DFT results

At the HSE06-D3(BJ)//r2SCAN+rVV10 level, tetrakis(dimethylamido)hafnium adsorbed on a full inhibitor layer of methanesulfonic acid (bound by MeSO3H + OH* → CH3SO3* + H2O; 4.2 per nm²), less one molecule per cell, on a-HfO2 with a surface OH coverage of 6.7 per nm² (supercell area of 1.19 nm²) (remark: not checked against measurements; one patch of a glass that a learned potential made; the reference layer relaxed to a lower form) shows a molecular adsorption energy (negative if bound) of -1.03 eV.
According to RPBE//r2SCAN+rVV10, GaCl3 adsorbed on bare TiN(100) (1.16 nm² cell) (remark: not checked against measurements; the adsorbed molecule has a nearly broken bond) has a molecular adsorption energy (negative if bound) of -2.06 eV.
At the rev-vdW-DF2//r2SCAN+rVV10 level, HfCl4 adsorbed on a full inhibitor layer of acetylacetone (enol) (bound by Hacac → C5H7O2* + H*; 2.6 per nm²) on bare C54-TiSi2(001) (1.57 nm² cell) (remark: not checked against measurements; the slab has a lower form) shows a molecular adsorption energy (negative if bound) of -0.36 eV.
According to HSE06-D3(BJ)//r2SCAN+rVV10, dicarbonyl(methylcyclopentadienyl)(nitrosyl)molybdenum adsorbed on a full inhibitor layer of acetic acid (bound by AcOH + NH2* → C2H3O2* + NH3; 4.3 per nm²), less one molecule per cell, on amorphous Si3N4 film surface with NH2 and NH site densities of 4.3 and 4.3 nm⁻², respectively (supercell area of 1.16 nm²) (remark: not checked against measurements; one patch of a glass that a learned potential made; the slab has a lower form) has a molecular adsorption energy (negative if bound) of -0.90 eV.
According to optB88-vdW//r2SCAN+rVV10, tetrakis(dimethylamido)hafnium adsorbed on a full inhibitor layer of hexafluoroacetylacetone (enol) (bound by Hhfac → C5HO2F6* + ½ H2; 2.5 per nm²) on clean (0001) facet of Ru (supercell area of 1.57 nm²) (remark: not checked against measurements) has a molecular adsorption energy (negative if bound) of -1.09 eV.
At the rev-vdW-DF2//r2SCAN+rVV10 level, TiCl4 adsorbed on bare Co(0001) (0.84 nm² cell) (remark: this method missed its lab check on desorption) shows a molecular adsorption energy (negative if bound) of -2.35 eV.
According to rev-vdW-DF2//r2SCAN+rVV10, H2O adsorbed on a full inhibitor layer of bis(dimethylamino)dimethylsilane (bound by SiMe2(NMe2)2 + H* → SiC4H12N* + C2H7N; 2.1 per nm²) on a-SiO2 with a surface OH coverage of 4.1 per nm² (supercell area of 1.45 nm²) (remark: r2SCAN+rVV10 missed its lab check on layers' densities and losses; one patch of a glass that a learned potential made; the slab has a lower form) has a molecular adsorption energy (negative if bound) of -0.63 eV.
At the rev-vdW-DF2//r2SCAN+rVV10 level, acetone adsorbed on a-Al2O3 with a surface OH coverage of 7.2 per nm² (supercell area of 1.11 nm²) (remark: not checked against measurements; includes a surface proton's move; one patch of a glass that a learned potential made; the slab has a lower form) shows a molecular adsorption energy (negative if bound) of -1.03 eV.
According to r2SCAN+rVV10, bis(ethylcyclopentadienyl)ruthenium adsorbed on a full inhibitor layer of acetic acid (bound by AcOH + OH* → C2H3O2* + H2O; 4.1 per nm²) on a-TiO2 with a surface OH coverage of 4.1 per nm² (supercell area of 1.46 nm²) (remark: not checked against measurements; one patch of a glass that a learned potential made) has a molecular adsorption energy (negative if bound) of -0.98 eV.
According to optB88-vdW//r2SCAN+rVV10, bis(2,4-dimethylpentadienyl)ruthenium adsorbed on amorphous MoO3 with 4.1 OH per nm² (a model of molybdenum's native oxide) (1.46 nm² cell) (remark: not checked against measurements; a structure isn't fully relaxed; includes a surface proton's move; its electronic state is in doubt; one patch of a glass that a learned potential made) has a molecular adsorption energy (negative if bound) of -1.88 eV.
According to rev-vdW-DF2//r2SCAN+rVV10, aniline adsorbed on clean (110) facet of Cu (supercell area of 1.08 nm²) (remark: this method missed its lab check on desorption) has a molecular adsorption energy (negative if bound) of -1.22 eV.
At the optB88-vdW//r2SCAN+rVV10 level, MoCl5 adsorbed on a full inhibitor layer of 1,3-dimethylimidazol-2-ylidene (bound by IMe → C5H7N2* + ½ H2; 2.6 per nm²), less one molecule per cell, on bare Mo(110) (1.54 nm² cell) (remark: not checked against measurements) shows a molecular adsorption energy (negative if bound) of -5.15 eV.
At the RPBE//r2SCAN+rVV10 level, dimethylbis(methylcyclopentadienyl)hafnium adsorbed on clean (110) facet of W (supercell area of 1.13 nm²) (remark: not checked against measurements; crowded by its periodic images; the adsorbed molecule has a nearly broken bond) shows a molecular adsorption energy (negative if bound) of 0.65 eV.
At the optB88-vdW//r2SCAN+rVV10 level, AsH3 adsorbed on dimerized (100) face of Si0.5Ge0.5 (2×1 reconstruction, every dimer atom singly Cl-terminated) (supercell area of 1.22 nm²) (remark: not checked against measurements; one random arrangement of the alloy) shows a molecular adsorption energy (negative if bound) of -0.20 eV.
At the r2SCAN+rVV10 level, HfI4 adsorbed on model native oxide of Cu: Cu2O(100), bridging OH coverage 5.6 per nm² (supercell area of 1.43 nm²) (remark: not checked against measurements; includes a rearrangement of the surface) shows a molecular adsorption energy (negative if bound) of -2.02 eV.
At the rev-vdW-DF2//r2SCAN+rVV10 level, tricarbonyl(trimethylenemethane)ruthenium adsorbed on clean (111) facet of Ir (supercell area of 1.02 nm²) (remark: this method missed its lab check on desorption; the adsorbed molecule has a nearly broken bond) shows a molecular adsorption energy (negative if bound) of -2.99 eV.
According to rev-vdW-DF2//r2SCAN+rVV10, B2H6 adsorbed on (110) face of silicon in which every outermost atom carries one hydrogen atom (supercell area of 1.25 nm²) (remark: not checked against measurements) has a molecular adsorption energy (negative if bound) of -0.20 eV.
At the HSE06-D3(BJ)//r2SCAN+rVV10 level, bis(tert-butylimido)bis(dimethylamido)molybdenum adsorbed on a-Ta2O5 with a surface OH coverage of 4.7 per nm² (supercell area of 1.27 nm²) (remark: not checked against measurements; a lower, reacted state exists; crowded by its periodic images; one patch of a glass that a learned potential made; the slab has a lower form) shows a molecular adsorption energy (negative if bound) of -2.06 eV.